Formula; Functional; R_Sn–N (reacting bond in reactant 1) [Å]; MBO of the reacting Sn–N bond in reactant 1; Sn partial charge in the first reactant (Hirshfeld scheme) [e]; d(B–H) of the reacting bond in the second reactant [Å]; B–H Mayer bond order in the second reactant (reacting bond); Hirshfeld partial charge on the B atom of the second reactant [e]
the gas-phase ligand exchange Sn(N(CH3)2)4 + BH3 → SnH(N(CH3)2)3 + BH2N(CH3)2; ωB97X-D3(BJ); 2.01; 0.87; 0.66; 1.20; 0.98; 0.18